At the HSE06+D3 level, a sheet of rhombohedral InGeTe3 (#148) (1-layer-thick film) shows an energy of cleavage of 0.21 J m-2.